Calculated properties

Crystal, Space group, System, Functional, Remark, Result
dissociation of adsorbed AlF2 into AlF* and F* on Al-terminated Al3Ti(110), -, -, harmonic transition-state theory on rev-vdW-DF2, this method missed its lab check on barriers, "log10 of the forward rate constant in s⁻¹ (200 °C) 6.9; log10 of the forward rate constant in s⁻¹ (300 °C) 8.0; log10 of the forward rate constant in s⁻¹ (400 °C) 8.8; log10 of the backward rate constant in s⁻¹ (300 °C, per site at unit coverages) 12.2"
(100)-oriented Si0.5Ge0.5 with a 2×1 surface whose dimer atoms each carry one F, -, "etch step (*GeF)(*Si)2SiF + HF(g) → (*Si)2SiF2 + *GeHF (HF breaking the Si-Ge dimer bond), initial coordination shell of Si: F at 1.60 Å, two Si at 2.35 and 2.36 Å, Ge at 2.47 Å, rupture of the 2.47 Å bond, supercell area 1.22 nm²", RPBE//r2SCAN+rVV10, not checked against measurements; one random arrangement of the alloy, adsorption energy before reaction (negative if bound) -0.08 eV; reaction energy (from the separated reactants to the product) -0.97 eV
zinc-blende InP, F-43m, "Sn migration by the interstitial mechanism, path: the lowest for long-range travel, charge +2", r²SCAN, a rival form or path lies close; this method missed its lab check, migration barrier at a hydrostatic volume change of -1.5% 0.931 eV; migration barrier at a hydrostatic volume change of +1.5% 0.942 eV; migration barrier at -2% biaxial strain in the (001) plane in the most favourable orientation 0.832 eV; migration barrier at +2% biaxial strain in the (001) plane in the most favourable orientation 0.844 eV; migration barrier at -1% strain under uniaxial stress along [110] in the most favourable orientation 0.865 eV; migration barrier at +1% strain under uniaxial stress along [110] in the most favourable orientation 0.858 eV
one additional Zn atom in an amorphous SiOₓ network with x = 1.75, -, "charge state +1, averaged over the lowest-energy site in each cell", r²SCAN, the glass is a bond-switching model, net spin moment 1 μB
ZnInGaO4 (indium gallium zinc oxide), "R3m, rhombohedral", "vacancy on O's site, ordered cell, site: O (nearest neighbors 3 Ga, 1 Zn), charge state: +2, carrier scattering excluded, directional avg.", HSE06 (partly with r2SCAN force constants) + T-matrix and Boltzmann transport, "the same calculation in r2SCAN missed its lab check on dopants that give free carriers; the defect's scattering is probably a little low; the change in the bonds probably reaches beyond the atoms calculated; the real, disordered material conducts heat much less well; a lower structure may have been missed; this charge state may not be the stable one", lattice thermal conductivity at 300 K (1e17 defects/cm³) 25.4 W/(m K); lattice thermal conductivity at 300 K (1e18 defects/cm³) 25.3 W/(m K); lattice thermal conductivity at 300 K (1e19 defects/cm³) 24.7 W/(m K); lattice thermal conductivity at 300 K (1e20 defects/cm³) 20.5 W/(m K); lattice thermal conductivity at 300 K (1e21 defects/cm³) 11.3 W/(m K)
hcp-Ru STGB (11-21)[1-100] with Sc solute, -, "solute swapped for a Ru atom 0.7 Å from the plane of the boundary, one per 0.84 nm² of boundary area", r²SCAN, this method missed its lab check, segregation energy from a substitutional site in bulk Ru (negative if bound) -0.54 eV
"thermal ALD of Mo on Mo(321) from Mo((CH3)3CN)2(N(CH3)2)2, then N2H4", -, "doses: 10 Pa for 2 s then 100 Pa for 10 s, with 5 s purges", a mean-field microkinetic model on rev-vdW-DF2 (worse than guessing on published processes), "this model missed its lab check; every site acts as a step edge in the model; the model has no sink for the precursor's carbon, so any that stays limits growth; saturation is unsure, as dense layers rebuild the surface; no growth of Mo, with solid MoC favoured; that may be false, as this functional puts deposition too far uphill", net Mo growth per cycle (300 °C) 0.00 atoms/nm²; net Mo growth per cycle (400 °C) 0.018 atoms/nm²
F_O in amorphous In-Ga-Zn-O (In:Ga:Zn = 2:1:1), -, "O site with Zn–O = 1.97 Å and In–O = 2.16, 2.18, 2.26 Å before defect formation, EF = E_CBM, chemical potentials from ½F2 and ½O2", HSE06 (relaxed in HSE06), a learned potential made the glass; not checked against measurements; one site in one model, formation energy (charge +1) -1.18 eV; formation energy (charge -1) 0.23 eV
amorphous HfO2 with 6.7 OH per nm², -, "reaction [C4H10N]* + HfCl4 → Cl* + [C4H10N]HfCl3 at a full inhibitor layer of butylamine (bound by BuNH2 + OH* → C4H10N* + H2O; 4.2 per nm²), less one molecule per cell,, 1.19 nm² cell, gas at 10 Pa", transition-state theory on HSE06-D3(BJ)//r2SCAN+rVV10, "not checked against measurements; from a constrained structure, not a true saddle; in the adsorbed product the ligand only bridges to the surface; one patch of a glass that a learned potential made; the constraint may raise the top; the products lie above the transition state; with estimated vibrations", "log10 of the net rate per site in s⁻¹, ignoring competing reactions (150 °C) -3.5; log10 of the net rate per site in s⁻¹, ignoring competing reactions (250 °C) 0.7; log10 of the net rate per site in s⁻¹, ignoring competing reactions (350 °C) 3.1"
(11-25)[1-100] symmetrical tilt boundary in hexagonal close-packed rhenium, -, -, PBEsol + Landauer transport, the same calculation in r2SCAN missed its lab check, specific resistance 0.967 fΩ m²; mean electron reflection probability 57.6 %; Landauer conductance per area 0.5960 ×10¹⁵ S/m²
Si-terminated TiSi(210) slab with CH3CH2CH2C adsorbed (bulk axes b < c < a), -, -, r2SCAN+rVV10//rev-vdW-DF2, the same calculation in rev-vdW-DF2 missed its lab check, formation energy (against CH4(g) and H2(g)) 3.10 eV
"H + HfI4 → HI + HfI3 (abstraction, gas phase)", -, -, ωB97X-D3(BJ), -, reaction entropy at 298 K and 1 bar 61.8 J/(mol K); zero-point contribution to the reaction enthalpy 12.0 kJ/mol
Gd-substituted wurtzite GaN (8.33% cation-site substitution), -, "-2% biaxially strained (0001) film, disorder represented by a single Ga44Gd4N48 SQS, concerted polarization flip through the flat-layered hexagonal structure", HSE06 on r2SCAN+rVV10 geometries, not checked against measurements, switching barrier 576.9 meV per formula unit
Lu1 Ni4 Sn1, "F-43m, cubic", r²SCAN geometry, LAK, -, mean Fermi velocity 2.96 ×10⁵ m/s
dipolar dissociation (DD) channel e⁻ + IrH(PF3) → H⁻ + [Ir(PF3)]⁺ + e⁻ (gas phase), -, -, r2SCAN-D4//ωB97X-D3(BJ), "not checked against measurements; includes a large, rough spin-orbit shift", thermochemical threshold energy at 0 K 10.44 eV
a-In-Ga-O (cation ratio In:Ga = 1:1), -, "O atom (bonded to 2 In and 1 Ga; 2.74 Å from the defect) at an O vacancy holding one H (charge +1; as H on metal; the missing O was bonded to 2 In and 1 Ga; nearest metals Ga at 1.7 Å, In at 2.1 Å, In at 2.8 Å, Ga at 3.1 Å and Ga at 3.2 Å)", r²SCAN, such values missed their lab check; a learned potential made the glass, quadrupole coupling C_Q of ¹⁷O 4.93 MHz; field-gradient asymmetry η 0.61